First-principles data

## adsorbed SiBr3CH3 on the Mo–Si-terminated t-MoSi2(110) surface (t = tetragonal)
RPBE//rev-vdW-DF2 results
remark: the same calculation in rev-vdW-DF2 missed its lab check on binding energies
harmonic-oscillator adsorption free energy at 10 Pa, 200 °C: 0.60 eV
harmonic-oscillator adsorption free energy at 10 Pa, 300 °C: 0.87 eV
harmonic-oscillator adsorption free energy at 10 Pa, 400 °C: 1.13 eV

## hydrogen-covered silicon (001)-2×1 surface with its in-plane lattice parameter changed by +1.5%, reaction Sn (second layer) + Si (top layer) → Sn (top layer) + Si (second layer) (direct exchange between the top two layers; the two bonded atoms swap places directly, with no adatom or vacancy to help), 2.44 nm² supercell
RPBE//r²SCAN+rVV10 results
remark: not checked against measurements
energy change of the reaction: 0.05 eV

## an isolated pair of neutral Al and Pt atoms, lowest electronic state found, relative to the separate atoms
scalar-relativistic LDA results
remark: not checked against measurements; lacks spin-orbit coupling, which matters here
interaction energy ΔE_int at 0.9 Å: 181.1 eV
interaction energy ΔE_int at 1 Å: 113.5 eV
interaction energy ΔE_int at 1.1 Å: 69.61 eV
interaction energy ΔE_int at 1.2 Å: 42.12 eV
interaction energy ΔE_int at 1.3 Å: 24.72 eV
interaction energy ΔE_int at 1.4 Å: 13.54 eV

## polar orthorhombic ZrO2 (space group 29) with cation-site Ba at 3.12% and compensating O vacancies on 1.56% of the O sublattice, (111) layer biaxially strained by +1%, one Zr31BaO63 quasirandom cell, no configurational averaging
r²SCAN+rVV10 results
V/N_cation: 34.59 Å^3
mean polar displacement of the anions from their fluorite sites: 0.280 Å
average biaxial film stress σf (compressive negative): 3.0 GPa

## 4H-SiC, nearest-neighbor C_Si–P_Si pair, 4H structure, charge state +1, defect point group C1
PBEsol at r²SCAN's lattice results
average C–C bond length over 4 bonds to the defect C: 1.664 Å
average distance between the defect P atom and 4 neighboring C atoms: 1.836 Å

## clean Si0.75Ge0.25(001)-2×1, band of the bend of SiH bonded to Ge and two Si (2 modes per cell) at the reacting site after the step Si2H6(g) → Si2H5* + H* (at the two atoms of one dimer (bare Si and bare Si)), 2.4 nm² surface cell
rev-vdW-DF2 results
remark: not checked against measurements; the product may have lower forms
IR intensity per cell with the field normal to the surface: 0.1 km/mol

## *MoOBr3 → *MoOBr2 + *Br on Mo3Si(110) (Si-terminated)
optB88-vdW//rev-vdW-DF2 results
remark: the same calculation in rev-vdW-DF2 missed its lab check; no saddle, as the path falls straight to the products
activation energy along the proposed path, from the adsorbed reactant: 0.01 eV

## tetragonal SrOs2P2 (I4/mmm), structure optimized with r2SCAN
r²SCAN + spin-orbit coupling + Boltzmann transport with a constant relaxation time results
remark: the same calculation in r2SCAN missed its lab check on Hall coefficients for a constant mean free path
ordinary RH at 295 K (H ∥ a, low-field limit, negative if electron-like): 2.86 ×10⁻¹⁰ m³/C
low-field ordinary RH (295 K, H ∥ c): -5.28 ×10⁻¹⁰ m³/C
orientationally averaged weak-field ordinary Hall coefficient at 295 K: 0.150 ×10⁻¹⁰ m³/C